{"formula": "hydroxylated monoclinic HfO2(001) surface (7.6 bridging OH/nm²)", "case": "surface Hf atom (bonded to 6 O, and to N of the adsorbate; 1.0 Å below the adsorbate-free surface's top heavy atom) beside the adsorbed product of the step O-H* + Sn(NMe2)4 → O-Sn(NMe2)3* + HNMe2, coverage 0.95 per nm²", "xc": "r2SCAN+rVV10", "remark": "the product may have lower forms", "minimum Hf–O bond length [angstrom]": 2.00, "longest Hf–O bond [angstrom]": 2.40, "Hf–N bond length to the adsorbate [angstrom]": 2.48}